First-principles data

the breaking of the Sc-O bond in a cluster model of Sc₂O₃, ScCl₂(H₂O)-OSc(OH)₂(H₂O), on reaction with HF in the aqueous phase (3 additional explicit waters, etchant concentration 1 mol/L, via initial coordination of the entering group to the metal) was studied in ωB97M-V/C-PCM//B3LYP-D4 (remark: this method missed its lab check; the metal has fewer neighbors than in many solids, so may react far more easily than its film; the metal may hold too few waters; ωB97M-V's barriers on metals are below measured ones; forms with a further bridge, which can be much lower, were left out), where its Gibbs energy of activation at 25 °C taken as the largest increase from the reactants or any preceding minimum equals 64.3 kJ mol⁻¹ and its decadic logarithm of the Eyring–Polanyi rate per bond in s⁻¹ at 25 °C with etchant at 1 mol dm⁻³ equals 1.5.